First-principles data

## Ta3RhAl2C (Fd-3m)
r²SCAN results
remark: metallic, and in good metals electrons carry most of the heat
K/G: 1.47
longitudinal acoustic velocity: 6.14 km/s
transverse sound velocity: 3.66 km/s
average speed of sound: 4.05 km/s
Debye temperature (ΘD): 498 K
minimum lattice thermal conductivity: 1.3 W/mK

## intermetallic Hf5Ru4Pd (P4/mmm, no. 123)
r²SCAN results
real dielectric function ε1(633 nm): 5.0
imaginary part of the dielectric constant at a wavelength of 633 nm: 19

## scandium bismuth nitride Sc4Bi2N (I4/mmm, no. 139)
r²SCAN results
elastic modulus c11: 150 GPa
elastic modulus c12: 42.5 GPa
elastic modulus c13: 38.9 GPa
elastic modulus c33: 163 GPa
elastic modulus c44: 22.2 GPa
elastic modulus c66: 57.8 GPa

## niobium vanadium oxide NbVO5 (P21/c, no. 14)
r²SCAN results
mean Bader basin volume V_Bader of Nb: 9.0 Å3
mean Bader basin volume V_Bader of V: 7.8 Å3
mean Bader basin volume V_Bader of O: 17.2 Å3

## C12H14Cl4N2O2U (P-1)
r2SCAN+rVV10 results
shear modulus of elasticity: 6.0 GPa
Young's modulus E: 16.1 GPa
Poisson's ratio σ: 0.35
ρ: 2.38 g cm⁻³
B: 15.7 GPa
universal anisotropic index: 7.7

## intermetallic YHfAg6 (Pmm2, no. 25)
r²SCAN results
electronic density of states at the Fermi level N(EF): 0.45 per eV per atom

## C6H4F2 (P21/c, no. 14)
r2SCAN+rVV10 results
energy separation between the two highest valence bands: 0.00 eV

## barium indium antimonide Ba3In2Sb4 (C2/m, no. 12)
r2SCAN+rVV10 results
volume: 36.3 Å³ per atom

## intermetallic VRh2Pt (Ama2, no. 40)
r²SCAN results
free-carrier plasma energy without interband screening: 3.91 eV
minimum unscreened plasma energy over polarizations: 3.84 eV
energy of the lowest plasmon mode: 10.11 eV
solar absorptance αs (opaque): 31 %
luminous transmittance of a 10 nm thick film: 6 %
width of the hyperbolic frequency range: 0.00 eV

## Rb3AsCl6 (P21/c, no. 14)
r2SCAN+rVV10 shifted to the HSE06 gap results
absorption threshold for vertical transitions at α = 1 μm⁻¹: 4.49 eV
theoretical E_onset − Eg: 0.05 eV
absorption threshold for vertical transitions at α = 10 μm⁻¹: 4.58 eV
direct contribution to the absorption coefficient at 589 nm: 0.00 per μm
ideal PCE at 0.5 μm absorber thickness (direct transitions only): 0.0 %

## intermetallic Ca2ZnAl (Fm-3m, no. 225)
r²SCAN results
bulk modulus K: 38 GPa

## La4RhPt3 (Pmm2)
r²SCAN results
free-carrier plasma energy without interband screening: 4.49 eV
minimum unscreened plasma energy over polarizations: 3.62 eV
energy of the lowest plasmon mode: 11.01 eV
solar absorptance αs (opaque): 46 %
luminous transmittance of a 10 nm thick film: 25 %
width of the hyperbolic frequency range: 0.00 eV

## scheelite-type LiBiF4
r²SCAN results
6s orbital population per Bi atom (occupied states): 1.9
normalized first moment of the occupied Bi 6s projected density of states about the VBM: -7.08 eV
6p orbital population per Bi atom (occupied states): 0.9
normalized first moment of the occupied Bi 6p projected density of states about the VBM: -4.16 eV
2p orbital population per F atom (occupied states): 5.7
normalized first moment of the occupied F 2p projected density of states about the VBM: -2.73 eV

## barium nickel antimonide BaNi5Sb2 (Immm, no. 71)
r²SCAN results
barium electric field gradient (Vzz): -4.40 ×10²¹ V/m²
η of the EFG at Ba: 0.16
magnitude of the Ba quadrupole coupling constant: 25.1 MHz
frequency of the uppermost Ba NQR line: 12.6 MHz
antimony electric field gradient (Vzz): -12.8 ×10²¹ V/m²
η of the EFG at Sb: 0.30

## intermetallic Zr2CoAg (P4/mmm, no. 123)
r²SCAN results
electronic density of states at the Fermi level N(EF): 0.75 per eV per atom

## intermetallic MgHf2Zr3 (P4/mmm, no. 123)
r²SCAN results
formation energy from the elements: 0.03 eV/atom

## barium ruthenium germanide BaRu2Ge2 (Fddd, no. 70)
r²SCAN results
bulk modulus K: 104 GPa

## lanthanum iridium silver carbide La2IrAgC (P4/mmm, no. 123)
r²SCAN results
Im ε_inter at ħω = 3 eV: 7.3
Im ε_inter at ħω = 5 eV: 7.3

## intermetallic La2IrGa3 (Fmmm, no. 69)
r²SCAN results
free-carrier plasma energy without interband screening: 2.70 eV
minimum unscreened plasma energy over polarizations: 2.13 eV
energy of the lowest plasmon mode: 12.95 eV
negative of the ratio of the real to the imaginary part of the permittivity at 633 nm: 0.26
solar absorptance αs (opaque): 43 %
luminous transmittance of a 10 nm thick film: 39 %

## intermetallic Ca3Ag6In5 (Immm, no. 71)
r²SCAN results
4d orbital population per Ag atom (occupied states): 9.8
EF-referenced center of mass of the occupied Ag 4d partial DOS: -5.13 eV
5s orbital population per In atom (occupied states): 1.4
EF-referenced center of mass of the occupied In 5s partial DOS: -5.74 eV
5p orbital population per In atom (occupied states): 2.7
EF-referenced center of mass of the occupied In 5p partial DOS: -2.41 eV

## C10H14CoN8O2 (P-1, no. 2)
r2SCAN+rVV10 results
hydrostatic pressure coefficient of the energy gap: -22.6 meV/GPa
theoretical volume deformation potential of the band gap aV: 0.34 eV
theoretical direct-gap volume deformation potential aV: 0.22 eV
logarithmic volume derivative of the magnetic moment: 0.01
B: 14.9 GPa

## copper tin telluride Cu2SnTe2 (C2/c, no. 15)
r2SCAN shifted to the HSE06 gap + SOC results
theoretical E_onset − Eg: 0.16 eV
absorption threshold for vertical transitions at α = 10 μm⁻¹: 0.96 eV
direct contribution to the absorption coefficient at 589 nm: 44 per μm
ideal PCE at 0.5 μm absorber thickness (direct transitions only): 8.1 %

## La4Ti3O8S4 (C2, no. 5)
r²SCAN results
elastic modulus c46: 3.2 GPa

## wurtzite-derived Mg2PN3
r²SCAN results
elastic modulus c44: 139 GPa
elastic modulus c55: 111 GPa
elastic modulus c66: 76.6 GPa

## La2AuAlTe5 (Cmc21)
r2SCAN+rVV10 results
theoretical minimum direct band gap: 0.67 eV
theoretical energy gap including spin-orbit interaction: 0.52 eV

## barium scandium platinum arsenide Ba2ScPt7As3 (I-4m2, no. 119)
r²SCAN results
PDOS(EF) of barium 5d orbitals per eV per atom of Ba: 0.20
PDOS(EF) of scandium 3d orbitals per eV per atom of Sc: 0.13
PDOS(EF) of platinum 5d orbitals per eV per atom of Pt: 0.38
PDOS(EF) of arsenic 4s orbitals per eV per atom of As: 0.027
PDOS(EF) of arsenic 4p orbitals per eV per atom of As: 0.39

## intermetallic Ca2CuIn3 (Pmm2, no. 25)
r²SCAN results
ωp: 4.93 eV
rms Fermi velocity ⟨v_F²⟩^(1/2): 8.38 ×10⁵ m/s
ρλ: 18.0 ×10⁻¹⁶ Ω m²
lowest plasma frequency ωp: 3.23 eV
largest principal value of ωp: 7.12 eV
electrical resistivity times electron mean free path (ρ·λ) for transport along the best axis: 9.69 ×10⁻¹⁶ Ω m²

## HoP5O14 (C2/c, no. 15)
r²SCAN results
5d orbital population per Ho atom (occupied states): 1.1
normalized first moment of the occupied Ho 5d projected density of states about the VBM: -3.73 eV
3p orbital population per P atom (occupied states): 1.1
normalized first moment of the occupied P 3p projected density of states about the VBM: -5.92 eV
2p orbital population per O atom (occupied states): 4.9
normalized first moment of the occupied O 2p projected density of states about the VBM: -3.06 eV

## Sc4C5 (Pbam)
r²SCAN results
real dielectric function ε1(633 nm): 2.4
imaginary part of the dielectric constant at a wavelength of 633 nm: 7.8

## silver scandium tin selenide Ag3Sc3SnSe8 (R-3m, no. 166)
r²SCAN results
σ_abs/V for a small spherical nanoparticle in water at λ = 400–700 nm: 5.4 μm²/μm³
σ_abs/V for a small spherical nanoparticle in water at λ = 700–1350 nm: 0.80 μm²/μm³

## scandium protactinium nitride ScPa3N6 (Cmc21, no. 36)
r²SCAN results
theoretical minimum direct band gap: 1.80 eV
theoretical energy gap including spin-orbit interaction: 1.67 eV

## rubidium cadmium palladium chloride Rb2Cd2PdCl8 (C2/m, no. 12)
r2SCAN+rVV10 results
shortest Pd–Cl distance: 2.31 angstrom
shortest Cd–Cl distance: 2.45 angstrom
shortest Rb–Cl distance: 3.22 angstrom